Compound, Space group, Case, Theory, Remark, Calculated VBM–CBM gap [eV], experiment
SiO₂, No. 40, at p = 4 GPa, DFT-HSE06, -, 7.93, SiO2 (phase not stated) at ambient pressure: band gap = 9.0 eV (300 K)
C₄H₆AuF₆N₂P, No. 205, uniaxially strained by -2% along [110], HSE06+D3(BJ), "doubtful: the cells may differ in a second way, such as a distortion that only some of them made, so their differences needn't come from the stated change", 5.85, -